DFT results

Q: What does DFT-HSE06 give for a W_{Si} center (site 4 of 8) in 24R-carborundum (with 12.5% tungsten) (remark: doubtful: the moment doesn't fit the electron count, so bands are partly filled on this k-mesh)?
A: The calculated energy separation between the highest filled and lowest empty states is 0.000 eV, the net magnetic moment of the simulation cell (spin only) is 1 Bohr magnetons and the largest atomic spin magnetic moment is 0.510 Bohr magnetons.

Task: estimate the rev-vdW-DF2 result for a 2D form of HfZr2S3Se3 (R3) (3-layer).
Answer: calculated band gap E_g 0.64 eV